DFT results

Within GGA-PBEsol, LiCuBi₂S₆ (R3) ((0001) biaxial strain, ε = +2.4%) is found to have an electronic density of states near the Fermi level (within about 0.2 eV) of 0.680 states/eV per atom, a strain energy Es of 4.730 meV atom⁻¹ and an average in-plane normal stress (+ tensile, − compressive) of 1.549 GPa. Within PET-OMat-S (machine-learned potential), LiLaGeP₂ (Pmmm) is found to have a formation energy from the elements of -0.75 eV per atom. Au₂NiSn (Fm3̄m) was studied in GGA-PBEsol, where its electronic density of states near the Fermi level (within about 0.2 eV) equals 0.573 states/eV per atom and its average Fermi velocity equals 6.134 10⁵ m/s. Within GGA-PBE, W2CrO9 (Cmmm) (on the lattice of W2MoO9) (remark: doubtful) is found to have a mean distance to the closest neighbouring atom of 1.895 Å and an average distance from the Cr site to its 6 nearest neighbors of 1.880 Å. Within GGA-PBE, Co3PdGeSi3 (R3) is found to have a formation energy from the elements of -0.40 eV per atom. ordered AlP₀.₅As₀.₅ (Pmn2₁) was studied in GFN1-xTB (tight binding) (remark: without LO-TO splitting), where its ω_max(Γ) equals 406 1/cm. Within r²SCAN, Ba₂ZrTiO₆ (P4/mmm) (remark: doubtful: it includes the strain energy of another functional's geometry) is found to have a formation energy from the elements of -3.54 eV per atom. Within LDA, ordered Zr₀.₅Ti₀.₅O₂ (P4̄m2) (under 2.5 GPa) (remark: doubtful) is found to have a direction-averaged hole mass mh (harmonic mean) of 1.526 mₑ. Y2Lu5GaN8 (P4/mmm) was studied in GGA-PBE (remark: doubtful: it includes the strain energy of another functional's geometry), where its formation energy from the elements equals -1.47 eV per atom. AlTaO₄ (R3̄m) (at the lattice parameters of VTaO₄) was studied in GGA-PBE, where its mean distance to the closest neighbouring atom equals 2.079 Å and its average distance from the Al site to its 8 nearest neighbors equals 2.159 Å. RbK5Cl6 (C2/m) (+1.5% biaxial strain in the (100) plane) was studied in PBE+D3, where its mean atomic volume equals 34.2 Å3/atom. HgZnSSe (R3m) was studied in RPBE, where its bulk modulus equals 56 GPa.